Simulation summary

At the PBE level, a Cl substitutional on S in pyrite CuS<sub>2</sub> (1 in 16) (remark: doubtful: it includes the strain energy of another functional's geometry) shows a substitution energy of 0.53 eV.
According to SCAN, a sheet of GeSSe (space group P3m1) (3 layers) (remark: doubtful: the smearing may have much effect on the result) has an ionization energy of 5.61 eV.
At the PBE level, a neutral O vacancy in spinel ZnCr<sub>2</sub>O<sub>4</sub> (28-atom cell, from the pure elements) (remark: not the ground state; doubtful: it includes the strain energy of another functional's geometry) shows a defect formation energy of 4.53 eV.
According to PBE, the alpha-Ta<sub>2</sub>C (10-10) surface (space group P-3m1, No. 164) (8.1 Å film) has a density of states within about 0.2 eV of the Fermi level of 0.859 states/eV per atom.
At the PBEsol level, a slab cut parallel to the (0001) plane of Mn<sub>3</sub>Sn (about 8 Å thick, with Ti for the outermost Mn) shows a mean distance to the nearest neighbour of 2.527 Å, a height between the outermost atoms of 7.913 Å and a distance from a replaced site to the nearest atom of the rest of the film of 2.463 Å.
At the PET-OMat-S (machine-learned potential) level, the neutral Cu interstitial in tetragonal CaF<sub>2</sub> (space group I4/mmm, No. 139) (under +1% of biaxial strain in the (001) plane, 24-atom cell, Ca-rich) shows a defect formation energy of 5.13 eV.
At the PBE0@PBE level, rhombohedral Mg<sub>2</sub>SnGeO<sub>6</sub> (space group R3, No. 146) shows a calculated widest gap near the Fermi level of 5.331 eV and a calculated gap between filled and empty levels of 5.331 eV.
According to r²SCAN, monoclinic CsRbK<sub>2</sub>Se<sub>6</sub> (space group Cm, No. 8) (remark: doubtful: it includes the strain energy of another functional's geometry) has an energy of formation of -0.94 eV/atom.
At the PBEsol level, a neutral Ag vacancy in Ag3Cd (space group P63/mmc) (24-atom cell, Ag-rich) shows a defect formation energy of 0.72 eV.
At the PBEsol level, the (11-20) surface of In3Al2P5 (space group R3m) (8.2 Å film) shows an electron affinity of 4.07 eV.
At the PBE level, a Hg substitutional on Na in nitratine (NaNO<sub>3</sub>) (1 in 8) shows a net spin moment of the cell of 0.998 μB and a largest spin moment on one atom of 0.392 μB.
According to PBEsol, the WC-type NbN (11-20) surface (8.9 Å film) (remark: doubtful: it includes the strain energy of another functional's geometry) has a surface energy of 3.20 J/m2.